Calculated properties

Calculations on the band of the bend of OH bonded to Si (the 2nd highest in wavenumber of 3 such; one mode per cell) at the reacting site after the step O-H* + SiMe3(NC4H8) → O-SiMe2(NC4H8)* + CH4 on amorphous SiO2 with 4.1 OH per nm² (1.5 nm² cell) with r²SCAN+rVV10 (remark: not checked against measurements; one small patch, and a learned potential made the glass; the product may have lower forms) yield an out-of-plane IR intensity per cell of 28 km/mol.